crystal  symmetry  theory  result
Si₃PON₅  P1, #1  r2SCAN, quasi-harmonic to first order  mean Grüneisen parameter at 300 K by r2SCAN 0.27; thermal pressure coefficient at 300 K by r2SCAN 0.51 MPa/K
Cu₃Ta  P4/nmm, #129  r2SCAN, quasi-harmonic to first order  mean Grüneisen parameter at 300 K by r2SCAN 1.91; thermal pressure coefficient at 300 K by r2SCAN 5.74 MPa/K
ScSbO₄  Cmmm, #65  r2SCAN, quasi-harmonic to first order  mean Grüneisen parameter at 300 K by r2SCAN 0.88; thermal pressure coefficient at 300 K by r2SCAN 2.24 MPa/K; thermal expansion along a at 300 K by r2SCAN 6.2 10⁻⁶/K; thermal expansion along b at 300 K by r2SCAN 0.5 10⁻⁶/K; thermal expansion along c at 300 K by r2SCAN 5.7 10⁻⁶/K
Al₃Ga₃O₈  Cm, #8  r2SCAN, quasi-harmonic to first order  mean Grüneisen parameter at 300 K by r2SCAN 0.73; thermal pressure coefficient at 300 K by r2SCAN 1.93 MPa/K